DFT results

A surface O atom (bonded to Si, and to Si of the adsorbate; 0.4 Å below the adsorbate-free surface's top heavy atom) beside the adsorbed product of the step O-SiCl3* + NH3 → O-SiCl2(NH2)* + HCl (earlier: SiCl4 binds at O-H and loses Cl as HCl) on (101) face of alpha-cristobalite SiO2 carrying 4.9 hydroxyls per square nanometre as single silanols (coverage 0.61 per nm²) was studied in HSE06 ΔSCF on r2SCAN+rVV10 geometries (remark: its lab check passed, but had no case like this; the product may have lower forms), where its core-level O 1s binding energy (from the vacuum level of the adsorbate-free surface, calibrated to one measured line) equals 538.21 eV and its core-level O 1s binding-energy shift (relative to the substrate's own line) equals 0.25 eV.

A surface O atom (bonded to H and Hf, and to Zr of the adsorbate; 0.1 Å above the adsorbate-free surface's top heavy atom) beside the adsorbed product of the step O-H* + ZrCl4 → O-ZrCl3* + HCl on hydroxylated monoclinic HfO2(-111) surface (2.3 terminal OH/nm², 2.3 bridging OH/nm²) (coverage 0.76 per nm²) was studied in r2SCAN ΔSCF on r2SCAN+rVV10 geometries (remark: its lab check passed, but had no case like this; the product may have lower forms), where its core-level O 1s binding energy (from the vacuum level of the adsorbate-free surface, calibrated to one measured line) equals 537.15 eV, its core-level O 1s binding-energy shift (relative to the substrate's own line) equals 1.94 eV, its initial-state part of the O 1s shift (relative to the substrate's own line) equals 0.99 eV and its final-state (screening) part of the O 1s shift (relative to the substrate's own line) equals 0.95 eV.

A surface O atom (bonded to 2 Al, and to Hf of the adsorbate; accepting an H bond from O; level with the adsorbate-free surface's top heavy atom) beside the adsorbed product of the step O-Hf(NEtMe)3* + H2O → O-Hf(NEtMe)2(OH)* + HNEtMe (earlier: Hf(NEtMe)4 binds at O-H and loses NEtMe as HNEtMe) on hydroxylated α-Al2O3 (0001) facet with bridge-bonded OH at a surface concentration of 15.3/nm² (coverage 0.73 per nm²) was studied in r2SCAN ΔSCF on r2SCAN+rVV10 geometries (remark: its lab check passed, but had no case like this; the product may have lower forms), where its core-level O 1s binding energy (from the vacuum level of the adsorbate-free surface, calibrated to one measured line) equals 533.53 eV, its core-level O 1s binding-energy shift (relative to the substrate's own line) equals -0.71 eV, its initial-state part of the O 1s shift (relative to the substrate's own line) equals -0.58 eV and its final-state (screening) part of the O 1s shift (relative to the substrate's own line) equals -0.13 eV.